Q: What does r2SCAN+rVV10 give for V3Te [Pm-3n]?
A: The calculated band gap is 0.0 eV.

Q: What does r2SCAN give for orthorhombic O4SnV [Cmmm]?
A: The calculated band gap is 0.6 eV.

Task: estimate the r2SCAN result for CuAgAu2 [P4/mmm].
Answer: calculated band gap 0.0 eV

Task: estimate the HSE06 result for trigonal AsLiO6Te [P312].
Answer: calculated band gap 4.7 eV

Task: estimate the r2SCAN+rVV10 result for CePd2Ga3 [P6/mmm].
Answer: calculated band gap 0.0 eV

Q: What does HSE06 give for monoclinic AlAs2LiO7 [C2]?
A: The calculated band gap is 5.6 eV.

Q: What does r2SCAN+rVV10 give for CsLiBr2 [P4/nmm]?
A: The calculated band gap is 5.0 eV.

Q: What does HSE06 give for orthorhombic As2S5 [Fdd2]?
A: The calculated band gap is 3.1 eV.
As measured, As2S5 (amorphous) has an optical gap of 2.2 eV (optical absorption edge).

Task: estimate the HSE06 result for monoclinic CFPa [C2/m].
Answer: calculated band gap 0.8 eV

Task: estimate the an optimally tuned hybrid with spin-orbit coupling result for hexagonal CaIn2P2 [P63/mmc].
Answer: calculated band gap 1.2 eV

Task: estimate the G0W0 with spin-orbit coupling result for monoclinic Ba6Ga4O15Y2 [P2/c].
Answer: calculated band gap 6.0 eV

Q: What does r2SCAN give for cubic H6LaNaRu [F-43m]?
A: The calculated band gap is 2.6 eV.